DFT results

Crystal; System; Method; Remark; ΔE_ads, reactive, from the gas phase (exothermic < 0) [eV]
acetylacetone (enol) adsorbed on hydroxylated monoclinic HfO2(-111), with 2.3 terminal OH, 2.3 bridging OH and 2.3 H2O per nm²; coverage 0.76 per nm², reacted: split into C5H7O2 (on Hf) and H (on O), 1 O-H bond opened; r²SCAN+rVV10; "not checked against measurements; other products may be lower"; -1.47